We ran PET-OMat-S (machine-learned potential) on the (100) surface of C54 TiGe2 (slab thickness = 3.7 Å) and found that its surface energy per unit area is 1.34 J/m2. We ran PBEsol on La2ScAlO6 (R-3) and found that its static dielectric constant is 34.3. We ran Stillinger-Weber (force field) on a freestanding sheet of W3TeS5 and found that its highest zone-center phonon frequency of the computed cell is 483.3 cm^-1. We ran LDA on ordered InSe0.5S0.5 (No. 156) and found that its volume is 26.1 A^3/atom.